Q: What does B3LYP-D4/C-PCM give for the intermediate in the aqueous cleavage of the Zn-O bond of Zn(OH)(H2O)2-OSn(OH)3 (a cluster model of an oxide of In, Ga, Zn or Sn, such as IGZO or ITO) by HF (3 further explicit waters, etchant at 1 mol/L, a path on which the metal first binds the new group; at this point: with the bond whole and a new group other than water on the metal)?
A: The angle θ between the newly formed bond and the bond to the leaving group (LG) is 96 °.